First-principles data

At the r2SCAN+U level, monoclinic Ni13Al4Sb2Si2O28 (C2/m) (remark: the magnetic order is undecided) shows a magnetization M of 0.29 μB/atom.
At the r2SCAN meta-GGA level, tetragonal YCoSi (P4/nmm) shows a magnetization M of 0.00 μB/atom.